- 3C-SiC (F-43m), Pd on Si's site, in the growth that favours it most, with chemical potentials relative to the elements of -0.73 eV for Pd and -0.59 eV for Si: r2SCAN with HSE06 band edges (remark: not checked against measurements) E_f(q = +2, EF = E_VBM) 3.69 eV, E_f(q = +1, EF = E_VBM) 4.43 eV, E_f(q = 0, EF = E_VBM) 5.66 eV, E_f(q = -1, EF = E_VBM) 7.42 eV, E_f(q = -2, EF = E_VBM) 10.23 eV, defect formation energy at mid-gap 5.54 eV
- ZrO2 (Pca21), Ru on Zr's site, in the growth that favours it most, with chemical potentials relative to the elements of 0 eV for Ru and -7.6 eV for Zr: r2SCAN with HSE06 band edges (remark: not checked against measurements) E_f(q = +3, EF = E_VBM) -2.23 eV, E_f(q = +2, EF = E_VBM) -1.72 eV, E_f(q = +1, EF = E_VBM) -0.75 eV, E_f(q = 0, EF = E_VBM) 1.46 eV, E_f(q = -1, EF = E_VBM) 4.32 eV, E_f(q = -2, EF = E_VBM) 8.08 eV